{"formula": "the reaction Ru(EtCp)(dmpd)* → Ru(CH3C(CH)CHC(CH2)CH3)(EtCp)* + H* on Ru(0001) precovered with 7.5 CO per nm²", "case": "1.59 nm² cell, dmpd: 2,4-dimethylpentadienyl", "xc": "r2SCAN+rVV10//rev-vdW-DF2", "remark": "the same calculation in rev-vdW-DF2 missed its lab check on clean surfaces' barriers", "activation energy from the adsorbed reactant [eV]": 0.53, "ETS(covered) − ETS(clean), both relative to the gas phase [eV]": -0.15}
{"formula": "F elimination from adsorbed SiCl3F to adsorbed SiCl3 on Si-terminated ZrSi2(021) (lattice axes c < a < b)", "xc": "optB88-vdW//rev-vdW-DF2", "remark": "the same calculation in rev-vdW-DF2 missed its lab check; a lower path, on which other bonds change too, may exist; DFT didn't follow the whole path", "activation energy from the adsorbed reactant [eV]": 0.69, "transition-state energy relative to the gas-phase reactant [eV]": 0.23}
{"formula": "reaction Ta(NH3)(Cp)* → Ta(NH2)(Cp)* + H* on N-terminated ε-TaN(10-11)", "xc": "optB88-vdW//rev-vdW-DF2", "remark": "the same calculation in rev-vdW-DF2 missed its lab check; the barrier may be far too high, as the path may not begin at the reactant's lowest pose", "activation energy from the adsorbed reactant [eV]": 0.75}
{"formula": "Pt(111): cyclo[C(CH2O)CHCHCHCH]* → cyclo[C(CHO)CHCHCHCH]* + H*", "xc": "r2SCAN+rVV10//rev-vdW-DF2", "remark": "the same calculation in rev-vdW-DF2 missed its lab check", "activation energy from the adsorbed reactant [eV]": 0.36}
{"formula": "BH2N(C(CH3)(NCH3))(CH3)* → Me-amd* + BH2* on the Rh(111) surface", "case": "Me-amd: N,N'-dimethylacetamidinate", "xc": "r2SCAN+rVV10//rev-vdW-DF2", "remark": "the same calculation in rev-vdW-DF2 missed its lab check; a lower, chelated state may have been missed; the slab's lower magnetic state isn't used", "activation energy from the adsorbed reactant [eV]": 0.86}
{"formula": "SiH2N(CH3)2(ads) → SiHN(CH3)2(ads) + H(ads) on tetragonal MoSi2(110) (Mo/Si termination)", "xc": "r2SCAN+rVV10//rev-vdW-DF2", "remark": "the same calculation in rev-vdW-DF2 missed its lab check", "activation energy from the adsorbed reactant [eV]": 0.33}
{"formula": "reaction Al(CH3)2Cl* → Al(CH3)2* + Cl* on Al-terminated θ-CuAl2(001) precovered with 2.2 Me-amd per nm²", "case": "1.83 nm² cell, Me-amd: N,N'-dimethylacetamidinate", "xc": "r2SCAN+rVV10//rev-vdW-DF2", "remark": "the same calculation in rev-vdW-DF2 missed its lab check on clean surfaces' barriers; the layer rearranges into a lower form than its reference; the layer has a lower arrangement that the search missed; counts from the reactant's rearranged layer; the top may be too high, as its layer is in a higher form than the reactant's", "activation energy from the adsorbed reactant [eV]": 0.40}
{"formula": "reaction SiH4* → SiH3* + H* on Si-terminated PtSi(011) (axes b < a < c) precovered with 3.8 CH3 per nm²", "case": "in-plane cell area 1.58 nm²", "xc": "RPBE//rev-vdW-DF2", "remark": "the reactant is unbound in this method, so this means little", "activation energy from the adsorbed reactant [eV]": 0.76}
{"formula": "TaBr* → Ta* + Br* bond scission on Al-terminated Al3Ta (110) pre-covered with 6.5 Al nm⁻²", "case": "in-plane cell area 1.4 nm²", "xc": "rev-vdW-DF2", "remark": "this method missed its lab check on clean surfaces' barriers; the barrier may be too high, as the path starts above the reactants' lowest state; the surface itself rearranges", "activation energy from the adsorbed reactant [eV]": 1.09, "ETS(covered) − ETS(clean), both relative to the gas phase [eV]": -0.35}
{"formula": "dissociation of adsorbed BH into adsorbed B and H on Ir(100)", "xc": "r2SCAN+rVV10//rev-vdW-DF2", "remark": "the same calculation in rev-vdW-DF2 missed its lab check; the saddle is mainly another motion than the bond's breaking", "activation energy from the adsorbed reactant [eV]": 0.22}
{"formula": "the reaction Al(N(CH3)2)3* → Al(N(CH3)2)2* + N(CH3)2* on Al-terminated RuAl(100) precovered with 1.9 (EtCp) per nm²", "case": "1.61 nm² cell", "xc": "rev-vdW-DF2", "remark": "this method missed its lab check on clean surfaces' barriers; the layer rearranges into a higher form than its reference, and a lower one may exist; the layer has a lower arrangement that the search missed; the search may have missed a lower arrangement of the layer", "activation energy from the adsorbed reactant [eV]": 0.85}
{"formula": "reaction SiH3CH3* → CH3* + SiH3* on Ni-terminated δ-Ni2Si(100) (axes b < a < c) precovered with 7.6 CH3 per nm²", "case": "in-plane cell area 1.05 nm²", "xc": "optB88-vdW//rev-vdW-DF2", "remark": "the same calculation in rev-vdW-DF2 missed its lab check on clean surfaces' barriers; the layer rearranges into a higher form than its reference, and a lower one may exist; the search may have missed a lower arrangement of the layer; only an estimate, as no saddle converged", "activation energy from the adsorbed reactant [eV]": 2.50, "reverse barrier referenced to the products adsorbed separately [eV]": 1.02, "transition-state energy relative to the gas-phase reactant [eV]": 2.17}